DFT results

optB88-vdW gives the (11-20) facet of CSi3 (space group No. 156) (5.1 Å film) an E_surf of 1.2 J m⁻².

HSE06 predicts that the (11-20) facet of MgZrN2 (space group No. 166) (6.4 Å film) has a computed energy band gap of 2.6 eV.

LDA predicts that a neutral Ti-on-Nb antisite in TiNb2Al9 (space group C2/m) (24-atom cell) has a density of states within about 0.4 eV of the Fermi energy of 0.318 states/eV per atom.

PBEsol gives the (11-20) facet of WRu (space group No. 166) (5.5 Å film) a ⟨d_NN⟩ of 2.591 Å, an extent of the slab's atomic coordinates along the surface normal of 3.709 Å and a shortest interatomic contact of 2.576 Å.

PBEsol predicts that Pb substituting for Ga in ScIn2GaO6 (space group R3) (1 in 4) has a lattice parameter a of 5.397 Å, a length of lattice vector c of 14.36 Å, a mean dopant–neighbour distance over the 6 closest atoms of 2.281 Å and a relative change in volume per atom of 3.280 %.

r²SCAN gives PdNiGe2 (space group No. 26) a density of states within about 0.2 eV of the Fermi energy of 0.292 states/eV per atom.

PBE predicts that the (11-20) surface of LiNbS3 (space group R3c) (6.3 Å film) has an E_vac − E_CBM of 5.0 eV.

PBE predicts that the (100) surface of AuSn2 (space group Pbca) (7.1 Å film) has a WF of 4.0 eV.